a calculation of effective masses (r2SCAN on HSE06+D3's structure, without spin-orbit coupling) predicts that PbAs2O6 (P-31m) has a hole mass in the lightest direction of 0.38 mₑ, a hole mass in the heaviest direction of 0.95 mₑ, a holes' distance to the next band at their edge of 1.67 eV, an electrons' least distance to the next band, among the states near their edge of 2.04 eV and a holes' least distance to the next band, among the states near their edge of 1.47 eV.